According to GGA-PBE, MnRh (Pm-3m) ((001) biaxial strain, ε∥ = +2%, ε⊥ = 0) has a DOS within ~0.2 eV of EF of 0.806 states/eV per atom, a spin polarization near EF of 79.85 %, a maximum site-projected spin moment of 3.466 μB, an energy difference ΔE with respect to the unstrained lattice of 14.87 meV per atom and an average in-plane stress (σxx + σyy)/2 (tensile > 0) of 7.551 GPa. As measured, unstrained MnRh (tetragonal CuAu (L1_0) type, P4/mmm) has an ordered moment of 2.3 μB (for Mn, 77 K, neutron diffraction).

At the MACE-MPA-0+D3(BJ) (machine-learned potential) level, Sc4InN5 (Immm) (+1.5% (001) biaxial strain) shows an energy difference ΔE with respect to the unstrained lattice of 7.378 meV per atom and an average in-plane stress (σxx + σyy)/2 (tensile > 0) of 6.721 GPa.

At the r²SCAN level, In2PAs (P-4m2) shows a mean atomic volume of 27 Å^3/atom.

According to GFN1-xTB (tight binding), Si3C2Ge (Cm) ((001) biaxial strain, ε∥ = +1.5%, ε⊥ = 0) has an energy difference ΔE with respect to the unstrained lattice of 6.609 meV per atom and an average in-plane stress (σxx + σyy)/2 (tensile > 0) of 4.701 GPa.

According to GGA-PBE, Hf2Ti3CN4 (R3m) (-2% biaxial strain in the (0001) plane) has a lattice strain Δd/d0 of the (0001) planes of 1.462 %.

According to GGA-PBE, SrYZnTaO6 (F-43m) (remark: doubtful) has a hole effective mass mh* harmonically averaged over directions of 0.713 m0.

At the MACE-MPA-0 (machine-learned potential) level, Ir2CoNi5Si8 (Pm) (+2% uniaxial strain along [010], other dimensions held) shows an energy difference ΔE with respect to the unstrained lattice of 2.687 meV per atom and a uniaxial stress (tension positive) of 3.354 GPa.

At the rVV10 level, CdHg4S5 (R3m) (remark: doubtful: it includes the strain energy of another functional's geometry) shows an E_f of -0.3 eV/atom.